DFT results

When Pb substituting for In (site 1 of 4) in In4Al3As6Sb [Cm] (1 in 12) is calculated with HSE06, the calculated widest gap near the Fermi level is 0.281 eV and the calculated gap between filled and empty levels is 0.000 eV.
We ran PBEsol+SOC on 1T-hafnium disulfide [#164] and found that its calculated widest gap near the Fermi level is 0.940 eV and its calculated gap between filled and empty levels is 0.940 eV. Experimentally, it has a band gap of 1.96 eV (n-type).